ωB97M(2)//PBE0-D3(BJ) gives the gas-phase reaction YBr3 + H2O → YBr2(OH) + HBr (remark: not checked against measurements) a reaction enthalpy at 298 K of 38.1 kJ/mol.

HSE06 (partly with r2SCAN force constants) + T-matrix and Boltzmann transport gives a substitutional S dopant (S<sub>C</sub>) in C (space group Fd-3m, cubic) (charge +2, no free-carrier scattering, 1e20 defects/cm³, 300 K, relaxation-time approximation) (remark: the same calculation in r2SCAN missed its lab check on dopants that give free carriers; from a small supercell, whose images affect the defect strongly) a phonon frequency f_50 at 50% of the accumulated κ<sub>ph</sub> of 6.7 THz and a phonon mean free path ℓ at which the normalised accumulated κ is 50% of 1500 nm.

ωB97M-V//ωB97X-D3(BJ) gives the gas-phase dissociative electron attachment e⁻ + Mg(NEt2)(OH) → Mg(OH)⁻ + NEt2 (remark: not checked against measurements) a thermochemical onset at 0 K of 1.85 eV.

rev-vdW-DF2//r2SCAN+rVV10 gives the reaction HCl(g) → Cl(surface) + 1/2 H2(g) on initially clean Al(110) after adsorption of 4.4 Cl atoms per nm² (0.90 nm² cell) (remark: r2SCAN+rVV10 missed its lab check) a mean energy of reaction for building up this coverage from zero of -1.45 eV.

PBE0-D3(BJ) predicts that the gas-phase reaction HfCl3(O2CH) → HfCl3 + O2CH (remark: not checked against measurements) has a bond dissociation enthalpy (BDE) at 298 K of 511.4 kJ/mol and a reaction entropy at 298 K and 1 bar of 173 J/(mol K).

HSE06 + a hydrogenic model with r2SCAN's band mass gives an interstitial B atom (B<sub>i</sub>) in cubic SrTiO<sub>3</sub> (space group Pm-3m, cubic) (remark: a lower state may be missing; the host's gap is unsure; this method missed its lab check) a (2+/3+) CTL above the VBM of 3.33 eV, a (2+/3+) CTL below the CBM of 0.00 eV, a (+/2+) CTL above the VBM of 3.33 eV, a (+/2+) CTL below the CBM of 0.00 eV, a (0/+) CTL above the VBM of 3.33 eV and a (0/+) CTL below the CBM of 0.00 eV.

transition-state theory on RPBE//r2SCAN+rVV10 gives the reaction SiH3* → SiH2* + H* (further dissociation; following SiH4 → SiH3* + H*; the grafted Si is bonded to three Rh of the surface) on unpassivated Rh(111) surface (0.99 nm² cell) (remark: not checked against measurements; a higher saddle may lie on the way; a ligand had already left the adsorbed group, unlike in the equation; its electronic state is in doubt; r2SCAN+rVV10's magnetism here may be an artefact; the starting fragment isn't quite the equation's) a common logarithm of the reaction rate constant over the barrier (s⁻¹) at T = 100 °C of 7.9, a common logarithm of the reaction rate constant over the barrier (s⁻¹) at T = 200 °C of 9.2, a common logarithm of the reaction rate constant over the barrier (s⁻¹) at T = 300 °C of 10.0 and a common logarithm of the reaction rate constant over the barrier (s⁻¹) at T = 400 °C of 10.6.

r2SCAN predicts that an O atom (bonded to 1 Ga and 3 Zn; 3.80 Å from the defect) at interstitial H (charge +1; as a hydroxyl; nearest metals Zn at 2.4 Å, Zn at 2.5 Å, Zn at 2.6 Å, Zn at 2.8 Å and Zn at 2.9 Å) in amorphous phase of In-Ga-Zn-O with 1:3:6 cation stoichiometry (remark: such values missed their lab check; a learned potential made the glass; includes a lasting rearrangement of the glass; the sign means little, as η is near 1) has a nuclear quadrupole coupling constant C_Q of ¹⁷O of 1.89 MHz and an asymmetry η<sub>Q</sub> of the quadrupole coupling tensor of 0.90.

LAK on r2SCAN geometries gives an O atom (bonded to 3 In and 1 Zn; 2.63 Å from the defect) at interstitial H (charge -1; as H on metal; nearest metals In at 1.9 Å, In at 1.9 Å, Zn at 2.9 Å, Ga at 3.1 Å and Zn at 3.7 Å) in amorphous InGaZnO<sub>4</sub> quenched at 270 K/ps (remark: such values missed their lab check; a learned potential made the glass; usually not the lowest form at this charge) a nuclear quadrupole coupling constant C_Q of ¹⁷O of -1.81 MHz.

rev-vdW-DF2 predicts that CHCHCHC* dissociation into CHCHC* and CH* on Pt(111) (remark: not checked against measurements) has a surface reaction energy ΔE, each adsorbate in its own cell of -0.14 eV.

HSE06 gives an interstitial Mo atom (Mo<sub>i</sub>) in 4H-SiC (space group P6<sub>3</sub>mc, hexagonal) (in the lowest form on its migration path) (remark: a rival form or path lies close; not checked against measurements) a ΔV<sub>rel</sub> (q = +1, E<sub>F</sub> = E<sub>V</sub>) of 14.5 Å3 and a charge-state +1 relaxation volume, Fermi level pinned to the conduction band edge of 14.9 Å3.

r2SCAN+rVV10 gives ZrO<sub>2</sub> with the tetragonal P42/nmc structure (clamped to the polar phase's (101) plane at -3% biaxial strain, in its own lowest orientation) a mass per unit volume of 6.244 g/cc and an effective polar phonon wavenumber of 259 cm^-1.

harmonic transition-state theory on rev-vdW-DF2 gives BN(CH<sub>3</sub>)<sub>2</sub>(a) → N(CH<sub>3</sub>)<sub>2</sub>(a) + B(a) on the Mo(321) facet (remark: this method missed its lab check on barriers) a log10 of the forward rate coefficient in s⁻¹ at 200 °C of 1.2, a log10 of the forward rate coefficient in s⁻¹ at 300 °C of 3.4, a log10 of the forward rate coefficient in s⁻¹ at 400 °C of 5.0 and a 300 °C reverse rate constant per site at unit coverages, log10(k/s⁻¹) of 3.6.

r2SCAN+rVV10 gives an O atom (bonded to H and C, and to Al of the surface) of intact adsorbed CF3COOH on clean NiAl(110) slab (coverage 1.08 per nm²) a length of the O–H bond of 0.97 angstrom, a length of the O–C bond of 1.56 angstrom, a d(O–Al_surf) of 1.90 angstrom and a Δz above the uppermost heavy atom of the adsorbate-free surface of 1.9 angstrom.

ωB97M-V//ωB97X-D3(BJ) gives the gas-phase dissociative electron attachment e⁻ + Ni(OH)(acac) → Ni(OH) + acac⁻ (acac: acetylacetonato) (remark: not checked against measurements) a thermochemical onset at 0 K of 1.42 eV.

r2SCAN+rVV10 predicts that the etch step (*N)SiF3 + HF(g) → *NH + SiF4(g) (HF breaking the last Si-N back bond; once the site has reacted with 2 HF; the site also has a dative bond) on β-Si3N4(0001) with 6.0 NH2 and 6.0 NH per nm² (1.50 nm² cell) (remark: other bonds change too; the reference surface relaxed to a lower form) has a d(N–H) of the new bond in the product of 1.01 angstrom.